Mo replacing Si at the (112)[1-10] STGB in C11b MoSi₂, one antisite atom per 0.82 nm² by RPBE (remark: not checked against measurements; the antisite atom relaxes over 1 Å off that site) -> min E_seg vs. substitutional solute in bulk MoSi₂ (E_seg < 0: segregation favored) -2.54 eV